DFT results

LiCuAl₂ (P4/mmm)
functional: r²SCAN
share of sunlight that a flat surface absorbs: 23 %
plasmonic quality −ε1/ε2 at 350 nm: 1.37
reflectance at 350 nm: 74 %
transmittance of daylight through a film 10 nm thick: 20 %
contrast of the reflectance between polarisations at 350 nm: 7 points
ratio of the second-greatest to the greatest of the three principal plasma energies: 0.81